Task: estimate the r²SCAN result for substitutional Zn on the Ga site at the P-core 30° Shockley partial in GaP (gallium monophosphide) in F-43m (Burgers vector 1/6⟨112⟩, line along ⟨110⟩, glide plane (111), core structure: glide set, with its core atoms paired along the line, one defect per 15.4 Å of line).
Answer: distance from Zn to its nearest atom (in the bulk, charge -1) 2.35 Å and Löwdin charge of Zn (in the bulk, charge -1) 1.29 e

Task: estimate the optB88-vdW//rev-vdW-DF2 result for CH3O adsorbed on the (321) face of molybdenum with an existing adlayer of 1.8 acac/nm² (1.67 nm² cell, acac: acetylacetonate) (remark: the same calculation in rev-vdW-DF2 missed its lab check on clean surfaces; the layer has a lower arrangement that the search missed; the clean surface's cell may differ in width).
Answer: change in adsorption energy from the clean surface (positive if weaker) -0.04 eV

Task: estimate the r2SCAN+rVV10 result for polar orthorhombic Hf0.5Zr0.5O2 (space group Pca2_1) with 6.25% of the cations replaced by Sc and 3.12% of the anions replaced by H (fully relaxed, single Hf15Zr15Sc2O62H2 SQS).
Answer: effective coordination number of O 3.4, mean bond length of O 2.135 Å, effective coordination number of H 3.0 and mean bond length of H 2.183 Å

Q: What does r2SCAN+rVV10 give for polar orthorhombic (Pca21) ZrO2 with Ga on 6.25% of the cation sites and compensating vacancies on 1.56% of the O sites (clamped to the polar phase's (111) plane at 0% biaxial strain, in its own lowest orientation, one quasi-random Zr30Ga2O63 cell)?
A: The effective coordination number of Ga is 4.9, the mean bond length of Ga is 1.956 Å, the effective coordination number of Zr is 6.6, the mean bond length of Zr is 2.138 Å, the effective coordination number of O is 3.3 and the mean bond length of O is 2.126 Å.